crystal & system & functional & remark & molecular adsorption energy (negative if bound) [eV] \\
\hline
non-crystalline Si$_{3}$N$_{4}$ with 4.3 surface NH$_{2}$ and 4.3 surface NH per square nanometer & tricarbonyl(trimethylenemethane)ruthenium adsorbed on a full inhibitor layer of acetic acid (bound by AcOH + NH2* → C2H3O2* + NH3; 4.3 per nm²), less one molecule per cell,, supercell area of 1.16 nm² & rev-vdW-DF2//r²SCAN+rVV10 & not checked against measurements; one patch of a glass that a learned potential made; the slab has a lower form & -0.54 \\
OH-terminated amorphous SiO$_{2}$ (4.1 OH nm⁻²) & H2O adsorbed on a full inhibitor layer of HCOOH (bound by HCOOH + OH* → CHO2* + H2O; 4.1 per nm²), supercell area of 1.45 nm² & r²SCAN+rVV10 & this method missed its lab check on layers' densities and losses; one patch of a glass that a learned potential made; the reference surface relaxed to a lower form; the slab has a lower form & -0.55 \\
OH-terminated amorphous Al$_{2}$O$_{3}$ (7.2 OH nm⁻²) & tetrakis(dimethylamido)hafnium adsorbed on a full inhibitor layer of butylphosphonic acid (bound by BuPO3H2 + OH* → PC4H10O3* + H2O; 5.4 per nm²), less one molecule per cell,, supercell area of 1.11 nm² & optB88-vdW//r²SCAN+rVV10 & not checked against measurements; one patch of a glass that a learned potential made; the reference layer relaxed to a lower form; the slab has a lower form & -1.23 \\
OH-terminated amorphous HfO$_{2}$ (6.7 OH nm⁻²) & iodoethane adsorbed, supercell area of 1.19 nm² & HSE06-D3(BJ)//r²SCAN+rVV10 & not checked against measurements; one patch of a glass that a learned potential made & -1.02 \\
bare W(110) & tetrakis(ethylmethylamido)hafnium adsorbed on a full inhibitor layer of butylphosphonic acid (bound by BuPO3H2 → PC4H10O3* + ½ H2; 5.4 per nm²), less one molecule per cell,, 1.48 nm² cell & optB88-vdW//r²SCAN+rVV10 & not checked against measurements; the reference layer relaxed to a lower form & -0.97 \\
clean (0001) facet of Ru & tetrakis(ethylmethylamido)hafnium adsorbed on a full inhibitor layer of ethanol (bound by EtOH → C2H5O* + ½ H2; 5.7 per nm²), less one molecule per cell,, supercell area of 1.57 nm² & r²SCAN+rVV10 & not checked against measurements & -0.79 \\
bare Mo(110) & MoCl5 adsorbed on a full inhibitor layer of C6H6 (bound by C6H6 → C6H5* + ½ H2; 2.6 per nm²), less one molecule per cell,, 1.54 nm² cell & r²SCAN+rVV10 & not checked against measurements & -6.58 \\